{"compound": "KBiSSe", "space_group": "R3m", "system": "neutral Se interstitial, 28-atom cell, from the pure elements", "method": "r2SCAN+rVV10", "energy of formation [eV]": 1.55}
{"compound": "monoclinic Sr2CaPbTe4", "space_group": "No. 10", "system": "neutral lead vacancy, 32-atom supercell, elemental reference states", "method": "DFT-PBEsol", "remark": "doubtful", "energy of formation [eV]": 3.07}
{"compound": "tetragonal MnAgAl2", "space_group": "No. 123", "system": "neutral manganese vacancy, 32-atom supercell, elemental reference states", "method": "r2SCAN+rVV10", "energy of formation [eV]": 1.37}
{"compound": "rhombohedral Zn7Se5Te2", "space_group": "No. 160", "system": "neutral native selenium interstitial, 42-atom supercell, elemental reference states", "method": "DFT-PBEsol", "energy of formation [eV]": 1.77}
{"compound": "trigonal RbScS2O8", "space_group": "No. 147", "system": "neutral hydrogen interstitial, 36-atom supercell, elemental reference states", "method": "MACE-MPA-0 (machine-learned potential)", "energy of formation [eV]": 2.24}
{"compound": "cubic Zr2MoCu", "space_group": "No. 225", "system": "neutral molybdenum vacancy, 32-atom supercell, elemental reference states", "method": "DFT-HSE06", "remark": "doubtful: it includes the strain energy of another functional's geometry", "energy of formation [eV]": 0.76}
{"compound": "monoclinic SnPtS2Te2", "space_group": "No. 6", "system": "neutral tin-on-sulfur antisite defect (next to 1 Pt and 2 Sn), 24-atom supercell, elemental reference states", "method": "mBEEF", "remark": "doubtful: it includes the strain energy of another functional's geometry", "energy of formation [eV]": 0.94}
{"compound": "orthorhombic Mn2Ni5Ge", "space_group": "No. 55", "system": "neutral nickel-on-germanium antisite defect, 32-atom supercell, elemental reference states", "method": "BEEF-vdW", "remark": "doubtful: it includes the strain energy of another functional's geometry", "energy of formation [eV]": 0.12}
{"compound": "cubic ScIrRh6", "space_group": "No. 225", "system": "neutral iridium-on-rhodium antisite defect, 32-atom supercell, elemental reference states", "method": "DFT (LDA)", "remark": "doubtful: it includes the strain energy of another functional's geometry", "energy of formation [eV]": -0.05}
{"compound": "BaAg6In6", "space_group": "C2/m", "system": "neutral In vacancy (site 2 of 3), 26-atom cell, from the pure elements", "method": "DFT (LDA)", "remark": "doubtful: it includes the strain energy of another functional's geometry", "energy of formation [eV]": 1.64}
{"compound": "Ti2SiGe3", "space_group": "C222", "system": "neutral Si vacancy, 36-atom cell, from the pure elements", "method": "DFT-HSE06", "remark": "doubtful: it includes the strain energy of another functional's geometry", "energy of formation [eV]": 2.12}
{"compound": "cubic Ta7Ir", "space_group": "No. 200", "system": "neutral tantalum vacancy (14-fold site), 32-atom simulation cell, Ta-rich chemical potentials", "method": "DFT-PBEsol", "energy of formation [eV]": 3.44}